1. SnPtS$_3$Te (space group P3m1), +1.6% strain along [11$\bar{2}$0], no Poisson relaxation: LDA density of states within about 0.2 eV of the Fermi level 0.238 states/eV per atom
2. C2 In1 Si1 Ti4 (space group P6̄m2): r²SCAN+SOC volume 14 Å³/atom
3. HgGa$_2$Te$_2$Se$_2$ (space group P1): r²SCAN hole mass (harmonic mean over directions) 0.256 m_e, shear modulus (Hill average) 18.66 GPa, Young's modulus (Hill average) 47.22 GPa, Poisson's ratio (Hill average) 0.265, longitudinal speed of sound in a polycrystal 3.107 km/s
4. CdCuZn$_2$O$_4$ (space group P2/m), at 4 GPa: r²SCAN longest distance from O to its first shell of neighbours 2.355 Å, change in volume -2.354 %